Simulation summary

α-AlF3(01-12) with one added AlF3 unit, reaction Al(N2H4)* + N2H4(g) → Al(N2H4)2* at the added Al atom (originally bonded to 5 F), 1.92 nm² cell / RPBE//r²SCAN+rVV10 (remark: not checked against measurements; a state may be metastable) / reaction energy of ligand uptake -1.41 eV
β-ZrF4(100) with one added ZrF4 unit, reaction ZrBr2* + F* + HBr(g) → ZrBr3* + HF(g) at the added Zr atom (originally bonded to 6 F), 1.54 nm² cell / ωB97M-V//r²SCAN+rVV10 (remark: not checked against measurements; a state may be metastable) / reaction energy of ligand uptake 0.34 eV